Zr2N2Se (No. 194) by DFT (r2SCAN) → ρ 6.27 g/cm³, E_hull (compound itself excluded from the hull) -155 meV atom⁻¹, E_coh per atom 6.58 eV per atom
IrRuCa2O6 (No. 14) by DFT (r2SCAN) → ρ 6.85 g/cm³, E_hull (compound itself excluded from the hull) 13 meV atom⁻¹, E_coh per atom 5.44 eV per atom, electronic DOS g(E_F) 0.05 per eV per atom
AgSbTe (No. 62) by r²SCAN+rVV10 → ρ 6.06 g/cm³, E_hull (compound itself excluded from the hull) 64 meV atom⁻¹, E_coh per atom 2.84 eV per atom, electronic DOS g(E_F) 0.08 per eV per atom
RuZr6O (No. 2), non-spin-polarized by DFT (r2SCAN) → ρ 7.19 g/cm³, E_coh per atom 6.30 eV per atom, electronic DOS g(E_F) 0.473 per eV per atom
Ag2CdGeSe4 (Pc) by r²SCAN+rVV10 → ρ 5.73 g/cm³, E_hull (compound itself excluded from the hull) 7 meV atom⁻¹, E_coh per atom 3.17 eV per atom
Mg2Ni2Ge (Immm) by DFT (r2SCAN) → ρ 5.25 g/cm³, E_hull (compound itself excluded from the hull) 57 meV atom⁻¹, E_coh per atom 3.62 eV per atom, electronic DOS g(E_F) 0.33 per eV per atom
YMgNi4 (F-43m) by DFT (PBEsol) → ρ 7.02 g/cm³, electronic DOS g(E_F) 0.78 per eV per atom
ordered InSb0.125As0.875 (No. 216) by r²SCAN+rVV10 → ρ 5.62 g/cm³, E_hull (compound itself excluded from the hull) 12 meV atom⁻¹, E_coh per atom 3.17 eV per atom, electronic DOS g(E_F) 0.00 per eV per atom
Sc5SbSe4 (C2/m) by DFT (r2SCAN) → ρ 5.15 g/cm³, E_hull (compound itself excluded from the hull) 41 meV atom⁻¹, E_coh per atom 4.94 eV per atom, electronic DOS g(E_F) 0.57 per eV per atom
Au3AsSe4 (No. 31) by r²SCAN+rVV10 → ρ 7.77 g/cm³, E_hull (compound itself excluded from the hull) 145 meV atom⁻¹, E_coh per atom 3.09 eV per atom
Zr7Sr2O16 (No. 148) by DFT (r2SCAN) → ρ 5.57 g/cm³, E_hull (compound itself excluded from the hull) -5 meV atom⁻¹, E_coh per atom 7.24 eV per atom
Ag2SbTe3 (No. 71) by r²SCAN+rVV10 → ρ 7.55 g/cm³, E_hull (compound itself excluded from the hull) 22 meV atom⁻¹, E_coh per atom 2.85 eV per atom, electronic DOS g(E_F) 0.51 per eV per atom
Lu2Se (No. 194) by optB86b-vdW → ρ 9.39 g/cm³, E_hull (compound itself excluded from the hull) 55 meV atom⁻¹, electronic DOS g(E_F) 0.79 per eV per atom
SnRh6W (No. 123) by DFT (r2SCAN) → ρ 13.09 g/cm³, E_hull (compound itself excluded from the hull) -39 meV atom⁻¹, E_coh per atom 5.81 eV per atom, electronic DOS g(E_F) 0.56 per eV per atom
UHTe (No. 187) by DFT (r2SCAN) → ρ 9.60 g/cm³, E_hull (compound itself excluded from the hull) -97 meV atom⁻¹, E_coh per atom 4.32 eV per atom, electronic DOS g(E_F) 0.06 per eV per atom
WTeSe (No. 12) by rev-vdW-DF2 → ρ 9.09 g/cm³, E_hull (compound itself excluded from the hull) 16 meV atom⁻¹, electronic DOS g(E_F) 0.25 per eV per atom
GaCo4Fe (No. 156) by DFT (r2SCAN) → ρ 8.73 g/cm³, E_hull (compound itself excluded from the hull) 33 meV atom⁻¹, E_coh per atom 4.54 eV per atom, electronic DOS g(E_F) 0.69 per eV per atom
lautite (CuAsS) (Pnma) by r²SCAN+rVV10 → ρ 4.96 g/cm³, E_hull (compound itself excluded from the hull) -10 meV atom⁻¹, E_coh per atom 3.66 eV per atom, electronic DOS g(E_F) 0.02 per eV per atom [experiment: CuAsS (lautite, Pna21): density 4.818 g/cm³ (calculated from X-ray cell)]
Ga11S16 (P-4m2) by DFT (r2SCAN) → ρ 4.09 g/cm³, E_hull (compound itself excluded from the hull) 127 meV atom⁻¹, E_coh per atom 3.57 eV per atom, electronic DOS g(E_F) 0.12 per eV per atom
Sm2C3N6 (No. 12) by DFT (r2SCAN) → ρ 4.68 g/cm³, E_hull (compound itself excluded from the hull) -272 meV atom⁻¹
SnBa3N (No. 194) by hybrid DFT (HSE06) → ρ 5.20 g/cm³, E_hull (compound itself excluded from the hull) 38 meV atom⁻¹
AlTi4C2 (No. 63) by DFT (r2SCAN) → ρ 4.36 g/cm³, E_hull (compound itself excluded from the hull) 75 meV atom⁻¹, E_coh per atom 6.08 eV per atom, electronic DOS g(E_F) 0.44 per eV per atom
CuPdHf (No. 107) by DFT (r2SCAN) → ρ 12.13 g/cm³, E_hull (compound itself excluded from the hull) -14 meV atom⁻¹, E_coh per atom 5.33 eV per atom, electronic DOS g(E_F) 0.36 per eV per atom
Ni3As2 (P-4m2) by DFT (r2SCAN) → ρ 7.92 g/cm³, E_hull (compound itself excluded from the hull) 136 meV atom⁻¹, E_coh per atom 4.09 eV per atom, electronic DOS g(E_F) 0.77 per eV per atom [experiment: Ni3As2 (tetragonal): density 7.86 g/cm³ (273 K)]
CdGaAsS (R3m) by DFT (r2SCAN) → ρ 5.02 g/cm³, E_hull (compound itself excluded from the hull) 12 meV atom⁻¹, E_coh per atom 3.05 eV per atom
Mg2GeO4 (No. 62) by DFT (r2SCAN) → ρ 4.04 g/cm³, E_hull (compound itself excluded from the hull) 18 meV atom⁻¹, E_coh per atom 5.22 eV per atom [experiment: density 4.02 g/cm³ (orthorhombic)]
Ga2Mo3TaC2 (No. 156) by DFT (r2SCAN) → ρ 9.72 g/cm³, E_hull (compound itself excluded from the hull) 69 meV atom⁻¹, E_coh per atom 5.95 eV per atom, electronic DOS g(E_F) 0.53 per eV per atom
PbSe (No. 63) by vdW-DF3-opt2 → ρ 8.33 g/cm³, E_hull (compound itself excluded from the hull) 45 meV atom⁻¹ [experiment: PbSe (NaCl type, Fm-3m): density 8.274 g/cm³ (300 K)]
MnMg4Se5 (No. 82) by r²SCAN+rVV10 → ρ 3.52 g/cm³, E_hull (compound itself excluded from the hull) 31 meV atom⁻¹, E_coh per atom 3.76 eV per atom
ordered Mg0.5Cd0.5GeP2 (No. 82) by DFT (r2SCAN) → ρ 3.79 g/cm³, E_hull (compound itself excluded from the hull) 0 meV atom⁻¹, E_coh per atom 3.30 eV per atom
AgS2 (No. 205) by hybrid DFT (HSE06) → ρ 4.77 g/cm³, E_hull (compound itself excluded from the hull) 110 meV atom⁻¹
Ga2AlN3 (Imm2) by DFT (r2SCAN) → ρ 5.21 g/cm³, E_hull (compound itself excluded from the hull) 12 meV atom⁻¹, E_coh per atom 4.89 eV per atom